Computed values

[DFT-r2SCAN] BaHg [Pm-3m, no. 221]: density of states within about 0.2 eV of the Fermi level = 0.664 states/eV per atom, mean Fermi velocity = 7.118 10⁵ m/s
[DFT (LDA)] SnBiSbTe4 [R3m], sheet, 1 layer: electron affinity = 4.5 eV